formula, space group, system, theory, largest lasting moment of a d shell in the paramagnet [μB], largest instantaneous moment of a d shell [μB], mass enhancement of the quasiparticles
hexagonal TiNbGe, No. 189, -, PBEsol+DMFT, 0.125, 1.725, 1.155
RhCoAl2, Fm-3m, -, PBEsol+DMFT, 0.187, 1.351, 1.322
VB2, R-3m, on the lattice of WB2, PBEsol+DMFT, 0.262, 1.805, 1.291
cubic FeCoAl2, No. 225, -, PBEsol+DMFT, 0.346, 1.634, 1.440